formula & space group & system & functional & result \\
\hline
ZrNb2C3 & P-3m1 & spin-orbit: if heavy & r2SCAN meta-GGA & ωln 29.0 meV; London magnetic penetration depth of the defect-free crystal (r2SCAN plus any SOC correction) 48 nm; ξ0 (clean limit, r2SCAN + any SOC correction) 65 nm; r2SCAN pairing gap variation over the Fermi surface, with spin-orbit correction if any 19 %; electron–phonon coupling constant times mean square phonon energy (r2SCAN, including any spin–orbit correction) 1235 meV² \\
Ti2CN & R-3m & - & DFT (PBEsol) & ωln 44.8 meV; London magnetic penetration depth of the defect-free crystal 38 nm; clean-limit coherence length 419 nm; superconducting gap anisotropy on the Fermi surface 55 %; λ × mean-squared phonon energy 1225 meV² \\
Ti3AlC4 & Pm-3m & - & DFT (PBEsol) & ωln 41.1 meV; London magnetic penetration depth of the defect-free crystal 50 nm; clean-limit coherence length 718 nm; λ × mean-squared phonon energy 944 meV² \\
Pd3PtIn4 & Im-3m & - & r2SCAN meta-GGA & ωln 6.3 meV; r2SCAN London penetration depth λL in the clean limit 35 nm; ξ_clean (r²SCAN) 518 nm; r2SCAN superconducting gap anisotropy on the Fermi surface 85 %; electron–phonon coupling constant times mean square phonon energy in r2SCAN 50 meV² \\
palladium diantimonide & Pa-3 & - & DFT (PBEsol) & ωln 11.0 meV; λ × mean-squared phonon energy 60 meV² \\
Ca2InN & Cmcm & - & DFT (PBEsol) & ωln 7.0 meV; London magnetic penetration depth of the defect-free crystal 88 nm; clean-limit coherence length 234 nm; superconducting gap anisotropy on the Fermi surface 111 %; λ × mean-squared phonon energy 124 meV² \\
YIn7 & Fm-3m & - & DFT (PBEsol) & ωln 7.6 meV; London magnetic penetration depth of the defect-free crystal 39 nm; clean-limit coherence length 445 nm; superconducting gap anisotropy on the Fermi surface 22 %; λ × mean-squared phonon energy 61 meV² \\
LaNbSi3 & I4mm & - & r2SCAN meta-GGA & ωln 10.5 meV; r2SCAN London penetration depth λL in the clean limit 92 nm; ξ_clean (r²SCAN) 18 nm; r2SCAN superconducting gap anisotropy on the Fermi surface 42 %; electron–phonon coupling constant times mean square phonon energy in r2SCAN 348 meV² \\
CrB-type SrSi & Cmcm & - & DFT (PBEsol) & ωln 19.1 meV; λ × mean-squared phonon energy 115 meV² \\
Y6Ag2In & Immm & - & DFT (PBEsol) & ωln 9.2 meV; London magnetic penetration depth of the defect-free crystal 134 nm; clean-limit coherence length 326 nm; λ × mean-squared phonon energy 63 meV² \\
Hf3Os & I-42m & - & DFT (PBEsol) & ωln 7.8 meV; London magnetic penetration depth of the defect-free crystal 155 nm; clean-limit coherence length 11 nm; superconducting gap anisotropy on the Fermi surface 17 %; λ × mean-squared phonon energy 131 meV² \\
Zr6ZnBi2 & P-62m & - & DFT (PBEsol) & ωln 14.4 meV; λ × mean-squared phonon energy 60 meV² \\
YCuAs2 & P4/nmm & - & DFT (PBEsol) & ωln 14.1 meV; London magnetic penetration depth of the defect-free crystal 44 nm; clean-limit coherence length 5528 nm; superconducting gap anisotropy on the Fermi surface 246 %; λ × mean-squared phonon energy 101 meV² \\
In3Se2S2 & C2/m & - & DFT (PBEsol) & ωln 13.7 meV; London magnetic penetration depth of the defect-free crystal 68 nm; clean-limit coherence length 1203 nm; λ × mean-squared phonon energy 130 meV² \\
Sc3PdGa3 & Cmcm & spin-orbit: if heavy & r2SCAN meta-GGA & ωln 11.3 meV; London magnetic penetration depth of the defect-free crystal (r2SCAN plus any SOC correction) 94 nm; ξ0 (clean limit, r2SCAN + any SOC correction) 95 nm; r2SCAN pairing gap variation over the Fermi surface, with spin-orbit correction if any 59 %; electron–phonon coupling constant times mean square phonon energy (r2SCAN, including any spin–orbit correction) 156 meV² \\
Zr4Zn2O & C2/m & - & DFT (PBEsol) & ωln 14.2 meV; London magnetic penetration depth of the defect-free crystal 75 nm; clean-limit coherence length 44 nm; superconducting gap anisotropy on the Fermi surface 53 %; λ × mean-squared phonon energy 247 meV² \\
NiZnGa & P42/mmc & - & DFT (PBEsol) & ωln 14.0 meV; λ × mean-squared phonon energy 84 meV² \\
Sc3SiSe2 & Immm & spin-orbit: if heavy & r2SCAN meta-GGA & ωln 22.7 meV; electron–phonon coupling constant times mean square phonon energy (r2SCAN, including any spin–orbit correction) 150 meV² \\
LaZn2 & Imma & - & DFT (PBEsol) & ωln 9.3 meV; London magnetic penetration depth of the defect-free crystal 70 nm; clean-limit coherence length 69 nm; superconducting gap anisotropy on the Fermi surface 24 %; λ × mean-squared phonon energy 102 meV² \\
LaPd5 & P6/mmm & - & DFT (PBEsol) & ωln 8.3 meV; London magnetic penetration depth of the defect-free crystal 62 nm; clean-limit coherence length 253 nm; superconducting gap anisotropy on the Fermi surface 116 %; λ × mean-squared phonon energy 73 meV² \\
anti-CdI2-type dititanium oxide & - & - & DFT (PBEsol) & ωln 32.3 meV; λ × mean-squared phonon energy 369 meV² \\
ScTi2Al5 & P4/mmm & - & DFT (PBEsol) & ωln 23.4 meV; λ × mean-squared phonon energy 239 meV² \\
SrCa3Cu & P21/m & - & DFT (PBEsol) & ωln 8.4 meV; λ × mean-squared phonon energy 25 meV² \\
ScZr3N4 & R-3m & spin-orbit: if heavy & r2SCAN meta-GGA & ωln 31.9 meV; London magnetic penetration depth of the defect-free crystal (r2SCAN plus any SOC correction) 38 nm; ξ0 (clean limit, r2SCAN + any SOC correction) 73 nm; r2SCAN pairing gap variation over the Fermi surface, with spin-orbit correction if any 45 %; electron–phonon coupling constant times mean square phonon energy (r2SCAN, including any spin–orbit correction) 1167 meV² \\